At the r2SCAN meta-GGA level, CuZr3S6 (space group P31m) shows a net moment of 0.0 μB/atom.
According to r2SCAN+rVV10, CsNi2Sb2 (space group I4/mmm) has a net moment of 0.0 μB/atom.
According to r2SCAN meta-GGA, Zr2NbSi2 (space group C2/m) has a net moment of 0.0 μB/atom.
According to r2SCAN+U, CuTi16V7O40 (space group P-1) (remark: the magnetic order is undecided) has a net moment of 0.0 μB/atom.
At the r2SCAN+rVV10 level, BaSr2La3Te6 (space group P4/mmm) shows a net moment of 0.0 μB/atom.
At the rev-vdW-DF2 level, SnTe (space group P41212) shows a net moment of 0.0 μB/atom.
According to HSE06 hybrid DFT, CdGa2O4 (space group Pnma) has a net moment of 0.0 μB/atom.
At the r2SCAN+D4 level, Bi4AuTe3 (space group R-3m) shows a net moment of 0.0 μB/atom.
At the r2SCAN meta-GGA level, Li2Mg2O3 (space group R-3m) shows a net moment of 0.0 μB/atom.
According to r2SCAN meta-GGA, ZnAlON (space group R32) has a net moment of 0.0 μB/atom.
According to r2SCAN meta-GGA, Ba4Cu3Si (space group Amm2) has a net moment of 0.0 μB/atom.
At the r2SCAN meta-GGA level, YMg4Cu (space group Cmmm) shows a net moment of 0.0 μB/atom.
At the r2SCAN meta-GGA level, Ti2CN (space group P4/mmm) shows a net moment of 0.0 μB/atom.
At the HSE06 hybrid DFT level, Cu2GaAlTe4 (space group I-4) shows a net moment of 0.0 μB/atom.
According to r2SCANh, PbTi7Si16O48 (space group P2) has a net moment of 0.0 μB/atom.
At the r2SCAN meta-GGA level, KCuZrTeSe2 (space group C2/m) shows a net moment of 0.0 μB/atom.
According to r2SCAN meta-GGA, PrPdTl (space group P-62m) (remark: 4f moments left out) has a net moment of 0.0 μB/atom.
According to r2SCAN meta-GGA, Hf4Zr12C15 (space group Im-3m) has a net moment of 0.0 μB/atom.
According to r2SCAN meta-GGA, Pd3B (space group P6_322) has a net moment of 0.0 μB/atom.
At the r2SCAN meta-GGA level, NiPdSi (space group P4/nmm) shows a net moment of 0.0 μB/atom.
At the HSEsol level, EuZn7Ni8(CN)32 (space group I-42m) (remark: the magnetic order is undecided) shows a net moment of 0.1 μB/atom.
According to r2SCAN+rVV10, TaNClF (space group C2/m) has a net moment of 0.0 μB/atom.
According to r2SCAN meta-GGA, OsIr3Al5 (space group I4mm) (remark: the magnetic order is undecided) has a net moment of 0.0 μB/atom.
At the DFT (PBEsol) level, Cs2NiPt3Ge4 (space group C222) shows a net moment of 0.0 μB/atom.